Simulation summary

When an interstitial W impurity in carbon-doped silicon oxide (SiCOH) with 2 CH3 per 3 Si (charge state +1, averaged over cells) is calculated with DFT-r2SCAN (remark: the glass is a bond-switching model; a saddle is unconfirmed), the Bader net charge q_B of W at the top of the migration barrier is 1.44 e, the total spin magnetic moment at the top of the migration barrier is 2 Bohr magnetons, the closest-atom distance from W in the transition-state configuration for migration is 1.67 Å and the deformation energy of the glass at the diffusion transition state is 7.18 eV.